First-principles data

| formula | symmetry | method | remark | formation energy [eV/atom] |
|---|---|---|---|---|
| Fe9Al2In | P-3m1 | DFT (PBEsol) | - | -0.05 |
| trigonal Mg2 S3 Se1 Zn2 | P3m1 | DFT (PBEsol) | - | -1.06 |
| Y2CuAgSe4 | Pm | DFT (PBEsol) | - | -1.21 |
| Fe2CoNi2Ir7 | Cmm2 | PET-OMat-S (machine-learned potential) | - | -0.01 |
| orthorhombic Mo-Ru-Co compound MoRu$_{2}$Co | Pmm2 | DFT-LDA | doubtful: it includes the strain energy of another functional's geometry | -0.02 |
| triclinic C3 Se8 | P$\bar{1}$ | DFT-LDA | doubtful: it includes the strain energy of another functional's geometry | 0.48 |
| trigonal rubidium indium bismuth hydride (RbInBiH) | P3m1 | DFT-LDA | - | -0.29 |
| tetragonal magnesium potassium tin sulfide (MgK$_{2}$SnS$_{4}$) | P$\bar{4}$2m | SevenNet-l3i5 (machine-learned potential) | - | -0.98 |
| trigonal B4 N1 P2 Sb1 | P3m1 | r2SCAN meta-GGA | - | 0.14 |
| Ni7Sn | Fm-3m | GAM | doubtful: it includes the strain energy of another functional's geometry | -0.09 |
| monoclinic calcium ruthenium iridium oxide (Ca$_{2}$RuIrO$_{6}$) | C2/m | r²SCAN+rVV10 | doubtful: it includes the strain energy of another functional's geometry | -2.05 |
| TaCoGe | P-43m | DFT (PBEsol) | - | -0.15 |